Calculated properties

[PBEsol] Ru2SnPb3 in #42: electronic density of states near the Fermi level (within about 0.4 eV) = 0.816 states/eV per atom, VRH shear modulus G = 51.49 GPa, E_Hill = 134.2 GPa, largest normal-mode wavenumber at the simulation cell's Brillouin-zone center = 193.7 cm⁻¹, ΔH_mix relative to RuSn2 (I4/mcm) and RuPb2 (I4/mcm) = 11.95 meV per atom, ν_VRH = 0.303
[PBEsol] ZnTiNb2O8 in #3, neutral Ti on the Nb site (Ti_{Nb}) (4-fold site), vs. pure elements, 24 atoms/cell (remark: doubtful: the cell's symmetry or starting geometry may have kept it from a lower structure): E_form = 1.3 eV
[r2SCAN] Pd8Zn2P in #123: a-axis length = 3.881 Å, unit-cell edge length c = 10.71 Å
[r2SCAN] HfAs (001) surface in #63, 17.5 Å thick: electronic density of states near the Fermi level (within about 0.2 eV) = 0.325 states/eV per atom
[SevenNet-l3i5 (machine-learned potential)] CaMgYZn in #216: bulk modulus B = 37 GPa
[PBEsol] Ca2AuAg in #225, Cu at the Au position (Cu_{Au}), site fraction 1/8: electronic density of states near the Fermi level (within about 0.4 eV) = 0.619 states/eV per atom
[r²SCAN+SOC] TaNbW2 in #216: electronic density of states near the Fermi level (within about 0.4 eV) = 0.729 states/eV per atom
[HISS] Sc2Si3 in #43, Zr at the Sc position (Zr_{Sc}), site fraction 1/12: electronic density of states near the Fermi level (within about 0.4 eV) = 0.261 states/eV per atom
[HSE06] Sc5IrIn4 in P4/mmm: spin polarisation of the electronic states near the Fermi level = 6.39 %, highest spin magnetic moment among all atomic sites = 0.452 Bohr magnetons
[r2SCAN] Cd2HgS3 (100) surface in #36, 12.4 Å thick: valence band maximum below the vacuum level = 6.1 eV
[HISS] BaRh2GaAs (100) surface in #107, 6.3 Å thick: work function Φ = 3.8 eV
[r2SCAN] SnGe4S3Te2 (11-20) surface in #160, 6.0 Å thick (remark: doubtful: it includes the strain energy of another functional's geometry): surface energy per unit area = 0.3 J m⁻²
[r²SCAN+SOC] Mg6Ir2Ag in P-3m1, Al substituting for Mg (next to 4 Ir and 10 Mg), 1 in 24: electronic density of states near the Fermi level (within about 0.4 eV) = 0.380 states/eV per atom
[PBEsol+DMFT] Fe2CoNi3 in #164: largest local d moment surviving at long times in the paramagnet = 1.779 Bohr magnetons, highest instantaneous on-site magnetic moment of the d electrons = 2.365 Bohr magnetons, quasiparticle mass enhancement = 2.910
[r2SCAN] LiPoO2Br (010) surface in #11, 8.2 Å thick: valence band maximum below the vacuum level = 6.7 eV
[mBEEF] InAl7P2As6 in #160, neutral vacancy on the Al sublattice (V_{Al}) (site 1 of 7), 48 atoms/cell: calculated widest band gap in the vicinity of the Fermi level = 1.366 eV, calculated energy gap between occupied and unoccupied states = 0.000 eV